Computed values

- one additional O atom incorporated in an amorphous Cu<sub>50</sub>Ta<sub>50</sub> matrix, mean of the per-cell values: r²SCAN (remark: not checked against measurements; a learned potential made the glass) zero-point correction to the activation energy of permeation (from triplet O2 gas) 0.01 eV